## trigonal Sn<sub>3</sub>Br<sub>2</sub>I<sub>4</sub> [#164], at 4 GPa
rev-vdW-DF2 results
cell volume per atom: 33 Å³/atom

## orthorhombic Ca<sub>2</sub>Nb<sub>2</sub>SnGe [#63], +0.5% uniaxial strain along [010]
PBEsol results
cell volume per atom: 23 Å³/atom